| Formula | Symmetry | Case | Functional | Remark | Result |
|---|---|---|---|---|---|
| amorphous phase of In-Ga-Zn-O with 1:4:1 cation stoichiometry | - | O atom (bonded to 1 In and 2 Ga; 3.18 Å from the defect) at an O vacancy (charge 0; the missing O was bonded to 2 Ga and 1 Zn; nearest metals Zn at 1.3 Å, Ga at 1.5 Å, Ga at 2.9 Å, Ga at 3.2 Å and Ga at 3.3 Å) | HSE06 on r2SCAN geometries | such values missed their lab check; a learned potential made the glass | ¹⁷O NMR quadrupolar coupling parameter C_Q 5.15 MHz |
| anatase TiO2(101) without adsorbates | - | etch step *Ti + *OH + HCl(g) → *Ti-Cl + H2O(g) (HCl turning OH into H2O; once the site has reacted with 1 HCl), 1.16 nm² supercell | HSE06-D3(BJ)//r2SCAN+rVV10 | not checked against measurements; a higher saddle may lie on the way; the barrier may be largely the molecule's release from another site | highest overall barrier between any state and a later state, with the desorption step counted 0.69 eV |
| amorphous In-Ga oxide (In:Ga = 3:1) | - | O atom (bonded to 2 In and 1 Ga at 1.87 to 2.18 Å), defect-free, quenched sample 5 | HSE06 on r2SCAN geometries | such values missed their lab check; a learned potential made the glass | ¹⁷O NMR quadrupolar coupling parameter C_Q 5.03 MHz |
| O vacancy near the a-Al2O3/monolayer-WSe2 interface | - | at a depth of 4.9 Å in amorphous Al2O3 from interface 2, 3-fold coordinated by Al | TASK | one site in one model; shallow levels aren't counted; a lower structure may be missing | lowest-energy charge state when the Fermi level lies at the monolayer WSe2 valence-band edge 2 e; stable charge state with the Fermi level at the conduction band minimum of monolayer WSe2 0.00 e |
| Pt3Ti | Pm-3m | cleavage on the (100) plane, L12 structure, cut between atomic planes 1.96 Å apart, with Pt and Ti outermost on one side and Pt on the other | PBEsol on rescaled r2SCAN geometries | not checked against measurements | relaxed work of separation W_sep in the 1×1 surface cell (both surfaces combined) 4.98 J/m^2; unrelaxed work of separation (both surfaces combined) 5.24 J/m^2; maximum traction under rigid separation (estimated at the r2SCAN peak-traction opening) 36.8 GPa |
| Be/Si co-doped rocksalt GaN with 4.17% Be and 4.17% Si on the cation sites | - | zero external stress, random alloy modelled by one Ga44Be2Si2N48 SQS | DFT-r2SCAN | the same calculation in r2SCAN+rVV10 missed its lab check | total energy relative to the wurtzite structure 951.0 meV per formula unit |
| HfZrO4 | Pc, #7 | yttrium substitutional on hafnium neighboring a tantalum substitutional on hafnium, polar orthorhombic phase, Hf and Zr in alternate (001) planes, charge 0, atom: O with 1 Ta at 1.89 Å, 1 Zr at 2.24 Å and 1 Y at 2.33 Å, 1.9 Å from the defect | PBEsol ΔSCF on r2SCAN geometries | such values missed their lab check | oxygen 1s core-electron binding energy minus its value at the same site in the defect-free lattice 0.33 eV; O 1s BE shift referenced to the mean over O sites in the pristine host 0.10 eV |
| wurtzite GaN | P6_3mc, #186 | palladium substitutional on gallium, charge -1, spin 1, about Cs symmetry, nucleus: N with 3 Ga at 1.90 to 1.91 Å and 1 Pd at 2.14 Å, 2.14 Å from the atom with the most spin | DFT-HSE06 | - | smallest-magnitude principal value of the ¹⁴N hyperfine tensor 11.2 MHz; ¹⁴N HFC principal value A_ii (second largest in magnitude) 12.2 MHz; largest-magnitude principal value of the ¹⁴N hyperfine tensor 27.2 MHz; core-polarization correction to the ¹⁴N Fermi-contact hyperfine coupling -5.37 MHz |
| bare Ti(0001) substrate | - | ordered monolayer of the thiol C12H26S (R-SH → RS* + ½ H2, R = dodecyl), Γ = 3.85 molecules nm⁻², 2/cell | BEEF-vdW on rev-vdW-DF2 geometries | not checked against measurements; r2SCAN+rVV10's magnetism here may be an artefact; without spin, though the layer may be magnetic | energy of reaction per attached molecule starting from the unfunctionalised substrate and the gas (negative if downhill) -3.14 eV |
| CHOH adsorbed on Rh(111) precovered with 1.9 (Cp) per nm² | - | 1.57 nm² cell | r2SCAN+rVV10//rev-vdW-DF2 | the same calculation in rev-vdW-DF2 missed its lab check on clean surfaces; the slab's lower magnetic state isn't used; the clean surface's cell may differ in width | weakening of adsorption relative to the clean surface (positive if weaker) 0.03 eV |
| amorphous indium zinc oxide with an atomic In:Zn ratio of 1:2 | - | O atom (bonded to 3 In and 1 Zn; to 2 In and 1 Zn without the defect; 2.81 Å from the defect) at an O vacancy (charge +2; the missing O was bonded to 2 In and 1 Zn; nearest metals In at 2.1 Å, Zn at 2.2 Å, In at 2.3 Å, Zn at 2.6 Å and Zn at 3.2 Å) | DFT-r2SCAN | not checked against measurements; a learned potential made the glass; without the cell's charged background, about 0.2 eV higher per unit of positive charge; with the core hole its sign may differ | initial-state oxygen 1s core-electron binding energy minus its mean value in the film without defects 0.44 eV; ΔE_B(O 1s, initial state) with respect to the same site in the defect-free cell 0.10 eV |
| reaction MoCp2* → Mo(cyclo[CCHCHCHCH])(Cp)* + H* on Mo(111) | - | - | harmonic transition-state theory on r2SCAN+rVV10//rev-vdW-DF2 | the same calculation in rev-vdW-DF2 missed its lab check on barriers; an adsorbate's ring lies on the surface, and has nearly left its metal | 300 °C reverse rate constant per site at unit coverages, log10(k/s⁻¹) 2.8 |